Task: estimate the HSE result for a (10-10) film of MgLaPd2Ge2 (about 8 Å thick (on the ordered crystal's own axes)).
Answer: DOS near EF (about ±0.2 eV) 0.389 states/eV per atom

Q: What does GGA-PBEsol give for the (001) surface of BaMg2Au (space group Cmcm) (4.2 Å film)?
A: The DOS near EF (about ±0.2 eV) is 0.912 states/eV per atom.

Task: estimate the GGA-PBEsol result for MnFe2Co (space group P-6m2).
Answer: DOS near EF (about ±0.2 eV) 1.294 states/eV per atom, mean carrier speed at the Fermi energy 2.740 10⁵ m/s, spin polarisation in the vicinity of the Fermi level 6.56 %, polycrystalline shear modulus in the Voigt-Reuss-Hill approximation 170.0 GPa, modulus of elasticity (Hill average) 409.6 GPa and single-crystal elastic constant C11 486.9 GPa

Q: What does GGA-PBEsol give for GaRuSr (space group P4/nmm, tetragonal)?
A: The DOS near EF (about ±0.2 eV) is 0.696 states/eV per atom, the polycrystalline shear modulus in the Voigt-Reuss-Hill approximation is 23.16 GPa, the modulus of elasticity (Hill average) is 59.09 GPa, the single-crystal elastic constant C11 is 110.5 GPa, the single-crystal elastic constant C12 is 57.04 GPa and the single-crystal elastic constant C13 is 20.76 GPa.

Q: What does GAM give for the (010) facet of Ag6Ga5Zn (space group C2/m, monoclinic) (8.7 Å film)?
A: The DOS near EF (about ±0.2 eV) is 0.310 states/eV per atom.

Task: estimate the GGA-PBEsol result for the (11-20) facet of As2C2HfTa3 (space group P3m1, trigonal) (8.3 Å film).
Answer: DOS near EF (about ±0.2 eV) 0.480 states/eV per atom

Task: estimate the HSEsol result for CoNi2Se4 (space group C2/m, monoclinic).
Answer: DOS near EF (about ±0.2 eV) 0.420 states/eV per atom

Task: estimate the r2SCAN+SOC result for the (100) facet of CuHfSi2 (space group P4/nmm, tetragonal) (7.3 Å film).
Answer: DOS near EF (about ±0.2 eV) 0.505 states/eV per atom

Q: What does r²SCAN give for the (10-11) facet of Ni3Sn2 (space group R-3m, rhombohedral) (8.8 Å film)?
A: The DOS near EF (about ±0.2 eV) is 0.700 states/eV per atom.

Task: estimate the r²SCAN result for the (010) surface of La3Co2Ga3 (space group C2/m) (4.4 Å film).
Answer: DOS near EF (about ±0.2 eV) 0.715 states/eV per atom

Q: What does vdW-DF give for a sheet of Nb3S4 (space group P-3m1) (2 layers)?
A: The DOS near EF (about ±0.2 eV) is 0.310 states/eV per atom.

Q: What does GGA-PBEsol give for the (110) facet of Hf3MgPt2 (space group Pmc2_1, orthorhombic) (7.8 Å film)?
A: The DOS near EF (about ±0.2 eV) is 0.888 states/eV per atom.

Task: estimate the rev-vdW-DF2 result for Ir2MgSc3 (space group P4/mmm, tetragonal).
Answer: DOS near EF (about ±0.2 eV) 0.453 states/eV per atom

Q: What does LDA give for BCoNSc (space group P4/nmm, tetragonal)?
A: The DOS near EF (about ±0.2 eV) is 0.301 states/eV per atom.

Q: What does HSEsol+SOC give for the (100) surface of Ir2PdSi2 (space group P4/mbm) (14.0 Å film)?
A: The DOS near EF (about ±0.2 eV) is 0.328 states/eV per atom.

Q: What does GGA-PBEsol give for the (11-20) facet of IrSrZn2 (space group R-3m, rhombohedral) (6.4 Å film)?
A: The DOS near EF (about ±0.2 eV) is 0.450 states/eV per atom.

Task: estimate the HSE result for the (311) facet of TaW (space group Fd-3m, cubic) (7.7 Å film).
Answer: DOS near EF (about ±0.2 eV) 0.725 states/eV per atom

Q: What does HSE03 give for the (001) facet of Ca2O3Sc (space group Immm, orthorhombic) (14.8 Å film)?
A: The DOS near EF (about ±0.2 eV) is 0.238 states/eV per atom.

Q: What does GGA-PBEsol give for the (100) facet of AlAu2LaZn (space group I-4m2, tetragonal) (8.4 Å film)?
A: The DOS near EF (about ±0.2 eV) is 0.708 states/eV per atom.

Task: estimate the HSE result for the (11-20) facet of Mg3Pd (space group P6_3/mmc, hexagonal) (4.6 Å film) (remark: doubtful).
Answer: DOS near EF (about ±0.2 eV) 0.315 states/eV per atom

Task: estimate the r²SCAN result for a (110) thin film of Au4CaSc (about 10 Å thick, with Pd for the outermost Au) (remark: doubtful).
Answer: DOS near EF (about ±0.2 eV) 0.426 states/eV per atom

Q: What does WC give for Au2Gd2Sn (space group P4/mbm, tetragonal)?
A: The DOS near EF (about ±0.2 eV) is 0.606 states/eV per atom, the spin polarisation in the vicinity of the Fermi level is -22.63 % and the largest atomic spin magnetic moment is 6.945 μ_B.

Q: What does GGA-PBEsol give for the (110) facet of CoNiPt2 (space group Pmm2, orthorhombic) (8.6 Å film)?
A: The DOS near EF (about ±0.2 eV) is 1.188 states/eV per atom, the spin polarisation in the vicinity of the Fermi level is -56.90 % and the largest atomic spin magnetic moment is 1.994 μ_B.

Q: What does r2SCAN+SOC give for the (110) surface of Sc2PdCu (space group P4/mmm) (6.9 Å film)?
A: The DOS near EF (about ±0.2 eV) is 0.862 states/eV per atom.

Task: estimate the r²SCAN result for the (110) facet of IrMnNbRu (space group F-43m, cubic) (6.5 Å film).
Answer: DOS near EF (about ±0.2 eV) 0.670 states/eV per atom, spin polarisation in the vicinity of the Fermi level 25.85 % and largest atomic spin magnetic moment 4.232 μ_B

Q: What does GGA-PBEsol give for double perovskite Ba2CaO6Re (space group I4/m, tetragonal)?
A: The DOS near EF (about ±0.2 eV) is 0.442 states/eV per atom.

Q: What does r²SCAN give for AlY4Zn3 (space group R-3m, rhombohedral)?
A: The DOS near EF (about ±0.2 eV) is 0.748 states/eV per atom.

Task: estimate the GGA-PBEsol result for the (010) facet of As4NiPdSr2 (space group Amm2, orthorhombic) (11.1 Å film).
Answer: DOS near EF (about ±0.2 eV) 0.549 states/eV per atom

Q: What does r²SCAN give for the (110) surface of Ta8Ir (space group I4/mmm) (6.8 Å film)?
A: The DOS near EF (about ±0.2 eV) is 0.921 states/eV per atom.

Q: What does HSEsol give for the (10-10) facet of GaLaNi2 (space group P6_3/mmc, hexagonal) (10.8 Å film) (remark: doubtful)?
A: The DOS near EF (about ±0.2 eV) is 0.520 states/eV per atom.

Task: estimate the r²SCAN result for SeV2 (space group P4/nmm, tetragonal).
Answer: DOS near EF (about ±0.2 eV) 0.772 states/eV per atom

Task: estimate the LDA+SOC result for the (001) facet of CuPt2 (space group I4/mmm, tetragonal) (5.6 Å film).
Answer: DOS near EF (about ±0.2 eV) 1.692 states/eV per atom